Calculated properties

formula; symmetry; case; method; remark; result
TaFe; Pm-3m, cubic; (1 1 0) surface plane, 6.4 Å thick film; DFT-HSE06; -; net spin moment 0.48 Bohr magnetons per atom
MnSb4Se7; C2/m, monoclinic; S substitutional on Se (next to 1 Mn and 3 Sb), 1 of 21 replaced; DFT (LDA); not the ground state; "net μ_spin per cell 15 μB; maximum site-projected spin moment 4.552 μB"